| formula | symmetry | case | method | remark | result |
|---|---|---|---|---|---|
| YFeSi | No. 62 | - | GGA-PBEsol | - | average DOS within approximately ±0.4 eV of the Fermi level 1.002 states/eV per atom |
| Ra₂SrAl₂As₄ | No. 12 | on the lattice of Ba2SrAl2As4 | sX-LDA | - | theoretical E_gap 0.3 eV |
| Hf₃NbO₈ | No. 115 | -1.5% biaxial strain in the (001) plane | MS2 | - | atomic volume 11 A^3/atom |
| Hf₆CoTe₂ | No. 189 | - | PET-OMat-S (machine-learned potential) | - | Hill shear modulus 41.27 GPa; aggregate Young's modulus Y (VRH) 110.5 GPa; elastic stiffness c11 165.4 GPa; elastic stiffness c12 80.16 GPa; elastic stiffness c13 102.9 GPa; elastic stiffness c33 126.6 GPa |
| Ti₂V₂SSe₇ | No. 156 | on the lattice of Ti2Mo2SSe7 | HSE06+D3(BJ) | - | net magnetic moment μ 0.2 μB/atom |
| Nb₂Ir₃Co₃ | No. 187 | on the lattice of Mo2Ir3Co3 | PBEsol+DMFT | - | largest lasting magnetic moment of any d shell in the paramagnetic regime 0.315 Bohr magnetons; max. instantaneous d moment 1.718 Bohr magnetons; mass enhancement factor 1.476 |
| Ru₂CuAl₆ | No. 12 | Immm order | GGA-PBEsol | - | average DOS within approximately ±0.4 eV of the Fermi level 0.483 states/eV per atom |
| Ta₂MoTe₆ | No. 187 | - | PET-OMat-S (machine-learned potential) | doubtful: it includes the strain energy of another functional's geometry | E_f -0.3 eV per atom |
| ordered Zr₀.₇₅Ti₀.₂₅As | No. 156 | at 5 GPa | r2SCAN meta-GGA | - | average DOS within approximately ±0.2 eV of the Fermi level 0.333 states/eV per atom |
| ZnCuAl₄O₈ | No. 216 | at 4 GPa | SevenNet-0 (machine-learned potential) | - | atomic volume 10 A^3/atom |
| InGa4P2As3 | Imm2 | - | r2SCAN meta-GGA | - | a 3.999 angstrom; cell parameter along the b axis 20.09 angstrom; lattice constant c 5.658 angstrom; calculated density 4.971 g/cm^3; average distance from each atom to its closest neighbor 2.419 angstrom |
| Ta5Pt | C2/m | - | PET-OMAD-S (machine-learned potential) | - | atomic volume 17 A^3/atom |